Computed values

## Al4NPAs2 (space group P3m1)
r²SCAN results
remark: doubtful: the gap is so narrow that the bands may be inverted
average electron effective mass: 0.17 m₀

## lithium tin lead oxide (Li8SnPbO8) (space group Amm2)
GGA-PBEsol results
average electron effective mass: 0.53 m₀